Simulation summary

CdAlSbTe [R3m] was studied in Slack's formula on r2SCAN+rVV10's elastic constants, where its Slack-model lattice thermal conductivity κL at 300 K equals 4.1 W/m-K.
Mg2HgTe3 [Cc] was studied in Slack's formula on r2SCAN+rVV10's elastic constants, where its Slack-model lattice thermal conductivity κL at 300 K equals 0.603 W/m-K.